Q: What does WC give for BeZnSeTe (#156) (remark: doubtful)?
A: The single-crystal elastic constant C44 is 24.17 GPa, the ν_VRH is 0.308, the polycrystalline longitudinal sound velocity is 4.486 km/s, the polycrystalline shear wave velocity is 2.363 km/s and the ΘD (elastic) is 277.8 K.

Task: estimate the PBEsol result for Al₅As₂Sb₃ (#119) (+1.5% equibiaxial strain in (001), other strain components zero).
Answer: lowest ω_opt(Γ) (< 0 if imaginary) 54.29 cm^-1

Task: estimate the r2SCAN result for Sc3BN4 (Cmc21).
Answer: V/N 11.5 Å³ per atom

Task: estimate the MACE-MPA-0 (machine-learned potential) result for PtNi₃GeSi₃ (#6) (under biaxial strain of +1.2% in the (001) plane).
Answer: V/N 13.4 Å³ per atom